Calculated properties

Calculations on TlCoPaSe3 (Cmcm) with r2SCAN+rVV10 yield an average partial charge on thallium by Bader partitioning of 0.61 e, an average partial charge on cobalt by Bader partitioning of 0.35 e, an average partial charge on protactinium by Bader partitioning of 1.96 e and an average partial charge on selenium by Bader partitioning of -0.97 e.
Calculations on Li3Y2PuTe6 (C2/m) with r2SCAN+rVV10 yield a formation energy of -1.46 eV/atom.
With DFT (r2SCAN), we obtain for Nb4GaC2As (P-6m2) a niobium 4d density of states at the Fermi energy per eV per niobium atom of 0.52, a gallium 4s density of states at the Fermi energy per eV per gallium atom of 0.020, a gallium 4p density of states at the Fermi energy per eV per gallium atom of 0.18, a carbon 2p density of states at the Fermi energy per eV per carbon atom of 0.075, an arsenic 4s density of states at the Fermi energy per eV per arsenic atom of 0.028 and an arsenic 4p density of states at the Fermi energy per eV per arsenic atom of 0.11.
With DFT (r2SCAN), we obtain for Ni5Zn2GeB2 (P4/mbm) a maximum ρλ over the transport axes of 18.1 ×10⁻¹⁶ Ω m².
With DFT (r2SCAN), we obtain for Co4Ni15Ga (P4/mmm) an average Bader volume of Co of 10.4 Å3, an average Bader volume of Ni of 10.8 Å3 and an average Bader volume of Ga of 10.9 Å3.
Calculations on NaCdCl3 (R-3) with r2SCAN+rVV10 yield an energy spacing of the two uppermost valence bands of 0.00 eV.
Calculations on Fr2MoOCl5 (I4mm) with r2SCAN+U+rVV10 yield a maximum integrated spin magnetization within an atomic sphere of 0.42 Bohr magnetons.
Calculations on La2Ni3P4 (P-4m2) with DFT (r2SCAN) yield a reflectance at a wavelength of 450 nm of 42 %, a reflectance at a wavelength of 550 nm of 43 %, a reflectance at a wavelength of 633 nm of 46 % and a reflectance at a wavelength of 650 nm of 46 %.
With DFT (r2SCAN), we obtain for Ti3NiGa2C (Fd-3m) a bare Drude plasma energy of 1.75 eV, a first (lowest) plasmon energy of 17.54 eV, a solar absorptance of an opaque sample of 47 %, a visible light transmittance of a 10 nm film of 28 % and a mean imaginary part of the interband dielectric function from 800 to 2500 nm of 37.
With DFT (r2SCAN), we obtain for ZrTiMoPd (F-43m) a Ti–Mo nearest-neighbor distance of 2.80 Å, a Zr–Mo nearest-neighbor distance of 2.80 Å and a Zr–Pd nearest-neighbor distance of 2.80 Å.
Calculations on the 121Sb Mössbauer parameters of Hf2Sb3Te (Cm) with r2SCAN+rVV10 yield a mean isomer shift δ with respect to InSb of -0.28 mm/s.
With r2SCAN+rVV10, we obtain for FrAgMgS2 (Cmme) an average Bader volume of Fr of 40.4 Å3, an average Bader volume of Ag of 23.5 Å3, an average Bader volume of Mg of 6.1 Å3 and an average Bader volume of S of 33.7 Å3.
With DFT (r2SCAN), we obtain for Lu3AlO6 (Cmc21) a pressure coefficient of the band gap dE_g/dP of 23.2 meV/GPa, a calculated V(dE_g/dV) of -3.83 eV and an incompressibility K of 165 GPa.
With DFT (r2SCAN), we obtain for Sc8C3P2 (C2/m) an ωp of 1.73 eV, a Fermi-surface rms average of vF of 1.94 ×10⁵ m/s, a resistivity–mean free path product (ρλ) of 34.5 ×10⁻¹⁶ Ω m², a lowest plasma frequency ωp of 1.24 eV, a largest principal value of ωp of 1.97 eV and a ρλ product along the best axis of 26.7 ×10⁻¹⁶ Ω m².
Calculations on Tl3NpSb3S8 (R-3m) with r2SCAN+rVV10 yield a formation energy of -0.66 eV/atom.
With DFT (r2SCAN), we obtain for Zr3Al (Pm-3m) a Zr 4d orbital occupancy per atom of 3.1, an EF-referenced center of mass of the occupied Zr 4d partial DOS of -1.54 eV, an Al 3p orbital occupancy per atom of 2.4 and an EF-referenced center of mass of the occupied Al 3p partial DOS of -2.27 eV.
With DFT (r2SCAN), we obtain for BaMn2P2 (I4/mmm) a m* of holes parallel to the (001) plane of 1.6 m_0 and a m*h,∥c of 0.73 m_0.
Calculations on BiKrF7 (P2_1/c) with r2SCAN+rVV10 yield an energy spacing of the two uppermost valence bands of 0.00 eV.
Calculations on TiTaMn (Imma) with DFT (r2SCAN) yield a Ti 3d orbital occupancy per atom of 2.8, an EF-referenced center of mass of the occupied Ti 3d partial DOS of -1.27 eV, a Ta 5d orbital occupancy per atom of 4.2, an EF-referenced center of mass of the occupied Ta 5d partial DOS of -2.10 eV, a Mn 3d orbital occupancy per atom of 5.9 and an EF-referenced center of mass of the occupied Mn 3d partial DOS of -1.87 eV.
Calculations on Gd4B4O11F2 (C2/c) with DFT (r2SCAN) yield an O 2p orbital occupancy per atom of 4.9, a normalized first moment of the occupied O 2p projected density of states about the VBM of -2.62 eV, a F 2p orbital occupancy per atom of 5.6 and a normalized first moment of the occupied F 2p projected density of states about the VBM of -3.65 eV.
Calculations on C14H12CuN4O4 (C2/c) with r2SCAN+rVV10 yield a pressure coefficient of the band gap dE_g/dP of 16.1 meV/GPa, a calculated V(dE_g/dV) of -0.29 eV, a calculated volume deformation potential of the minimum direct band gap of 0.44 eV and an incompressibility K of 18.0 GPa.
Calculations on MgIn2Ga2 (P4/mbm) with DFT (r2SCAN) yield an absolute value of the nuclear quadrupole coupling constant of indium of 76.5 MHz, a highest In NQR frequency of 12.1 MHz, an electric field gradient (EFG) Vzz at gallium nuclei of -2.95 ×10²¹ V/m², a Ga-site field-gradient asymmetry parameter of 0.99, an absolute value of the nuclear quadrupole coupling constant of gallium of 12.2 MHz and a highest Ga NQR frequency of 7.03 MHz.
Calculations on AlRhO2 (R-3m) with DFT (r2SCAN) yield a formation energy of -2.17 eV/atom.
With DFT (r2SCAN), we obtain for GdNpRu2 (P4/mmm) an absolute value of the nuclear quadrupole coupling constant of ruthenium of 5.98 MHz and a highest Ru NQR frequency of 1.79 MHz.
Calculations on CaCoF4 (Cmmm) with r2SCAN+U yield a Co–F nearest-neighbor distance of 2.00 Å and a Ca–F nearest-neighbor distance of 2.23 Å.
Calculations on K2BaNpTe4 (P2/m) with r2SCAN+rVV10 yield an electric field gradient (EFG) Vzz at barium nuclei of -4.50 ×10²¹ V/m², a Ba-site field-gradient asymmetry parameter of 1, an absolute value of the nuclear quadrupole coupling constant of barium of 25.7 MHz and a highest Ba NQR frequency of 14.8 MHz.
With DFT (r2SCAN), we obtain for Y2WIr3 (P63/mmc) an imaginary dielectric function ε2 (interband only) at 3 eV of 20 and an imaginary dielectric function ε2 (interband only) at 5 eV of 9.9.
Calculations on Rb(NH3)2Cl (Ibam) with r2SCAN+rVV10 yield an energy spacing of the two uppermost valence bands of 0.28 eV.
Calculations on Cs2TiI4Cl2 (C2/m) with hybrid DFT (HSE06) yield a calculated bandgap energy of 1.96 eV.
With DFT (r2SCAN), we obtain for Y5Os4Si14 (P21/c) a density of states at the Fermi energy including spin-orbit interaction of 0.33 per eV per atom and an atomisation energy per atom including spin-orbit effects of 5.74 eV/atom.
With r2SCAN+rVV10, we obtain for HfF4·3H2O (P21/c) a pressure coefficient of the band gap dE_g/dP of -59.8 meV/GPa, a calculated V(dE_g/dV) of 1.62 eV, a calculated volume deformation potential of the minimum direct band gap of 1.83 eV and an incompressibility K of 27.2 GPa.
With DFT (r2SCAN), we obtain for the 121Sb Mössbauer parameters of Gd3SbO3 (C2/m) a Sb Mössbauer isomer shift with respect to InSb of 1.37 mm/s, a nuclear quadrupole coupling constant of antimony of -1.41 mm/s, an electric field gradient (EFG) Vzz at antimony nuclei of 3.22 ×10²¹ V/m² and a Sb-site field-gradient asymmetry parameter of 0.80.